DFT results

Within HSE, the (11-20) surface of Ti3WRu4 [R-3m] (8.6 Å film) is found to have an E_vac − EF of 4.69 eV. AgPt2Mg6 [P-3m1] was studied in HSE12, where its average DOS within approximately ±0.2 eV of the Fermi level equals 0.289 states/eV per atom. A neutral Ga-on-Zn antisite (site 1 of 2) in Zn3GaO4 [I-42m] (32-atom cell, from the pure elements) was studied in SOGGA (remark: doubtful: it includes the strain energy of another functional's geometry), where its defect formation enthalpy ΔHf equals 0.83 eV. Within r²SCAN, W-site vanadium in MoW2Ta2 [R-3m] (on 1 of 14 sublattice sites) is found to have an average DOS within approximately ±0.4 eV of the Fermi level of 0.611 states/eV per atom. S-site Br (Br_S) (3-fold site) in HfCuTlS3 [Cmcm] (on 1 of 18 sublattice sites) was studied in HSEsol (remark: doubtful), where its computed widest DOS gap near the Fermi level EF equals 1.308 eV, its net μ_spin per cell equals 0.999 μB and its largest local spin magnetic moment μ_spin equals 0.142 μB. The neutral Sb self-interstitial (Sb_i) in Ga3Ti7Hf3Sb3 [P-62m] (relative to the pure elements, supercell of 32 atoms) was studied in optB86b-vdW (remark: doubtful: it includes the strain energy of another functional's geometry), where its defect formation enthalpy ΔHf equals -0.05 eV. A (10-11)-oriented surface of Sn4CuCo2 [R-3m] (10.5 Å thin film) was studied in vdW-DF3-opt1, where its E_vac − EF equals 4.52 eV. Within HSEsol, a (10-10)-oriented surface of WTiP2 [P-3m1] (11.0 Å thin film) is found to have an E_vac − EF of 4.69 eV.